Computed values

1. rhombohedral MgHfO3 (R-3, no. 148): HSE06 hybrid DFT high-frequency dielectric constant ε_∞ 3.56, wavenumber of the lowest optical phonon at the Γ point 131 cm⁻¹, ω_max(Γ) with LO–TO splitting 722 cm⁻¹
2. Lu2CdO4 (Fd-3m): r²SCAN0 high-frequency dielectric constant ε_∞ 3.56, wavenumber of the lowest optical phonon at the Γ point 61 cm⁻¹, ω_max(Γ) with LO–TO splitting 612 cm⁻¹
3. chalcopyrite CdGeP2 (I-42d): HSEsol high-frequency dielectric constant ε_∞ 9.98, wavenumber of the lowest optical phonon at the Γ point 67 cm⁻¹, ω_max(Γ) with LO–TO splitting 414 cm⁻¹ [experiment: electronic permittivity 9.85 (chalcopyrite)]
4. monoclinic Li4Ca2MgSi2N6 (C2/m, no. 12): r²SCANh high-frequency dielectric constant ε_∞ 4.28, wavenumber of the lowest optical phonon at the Γ point 63 cm⁻¹, ω_max(Γ) with LO–TO splitting 946 cm⁻¹
5. monoclinic MgFeGe2O6 (C2/c, no. 15): HSE06, on the structure from r²SCAN+U high-frequency dielectric constant ε_∞ 3.40
6. rhombohedral Mg3TeO6 (R-3, no. 148): r2SCAN meta-GGA high-frequency dielectric constant ε_∞ 3.11
7. tetragonal ZnSb2O4 (P4_2/mbc, no. 135): r2SCAN meta-GGA high-frequency dielectric constant ε_∞ 4.50, wavenumber of the lowest optical phonon at the Γ point 52 cm⁻¹, ω_max(Γ) with LO–TO splitting 740 cm⁻¹
8. double perovskite Ba2InTaO6: r²SCAN0 high-frequency dielectric constant ε_∞ 3.96, wavenumber of the lowest optical phonon at the Γ point 85 cm⁻¹, ω_max(Γ) with LO–TO splitting 851 cm⁻¹
9. monoclinic Cu2ZnIn2S5 (Cm, no. 8): r2SCAN meta-GGA high-frequency dielectric constant ε_∞ 8.13, wavenumber of the lowest optical phonon at the Γ point 51 cm⁻¹, ω_max(Γ) with LO–TO splitting 351 cm⁻¹, average frequency of the IR-active modes 192 cm⁻¹
10. brownmillerite Sr2In2O5 (Ima2): r2SCAN meta-GGA high-frequency dielectric constant ε_∞ 3.86, wavenumber of the lowest optical phonon at the Γ point 77 cm⁻¹, ω_max(Γ) with LO–TO splitting 687 cm⁻¹, average frequency of the IR-active modes 194 cm⁻¹
11. monoclinic (CH7N4)2(C3H2N8) (P2_1, no. 4): r2SCAN meta-GGA high-frequency dielectric constant ε_∞ 2.56, wavenumber of the lowest optical phonon at the Γ point 21 cm⁻¹, ω_max(Γ) with LO–TO splitting 3591 cm⁻¹, average frequency of the IR-active modes 63 cm⁻¹
12. Gd2Sn2O7 (Fd-3m): HSE06, on the structure from r²SCAN high-frequency dielectric constant ε_∞ 3.93